Compound	Space group	Theory	Remark	ScSe–ScTe mixing energy (Fm$\bar{3}$m endmembers as reference) [meV atom⁻¹]
Sc4TeSe3	Pm-3m	rMS-RPBEl	doubtful: the cell and its end members may not have kept one structure	47.29
Sc$_{2}$TeSe	P4/mmm, No. 123	RPA@r2SCAN	-	66.97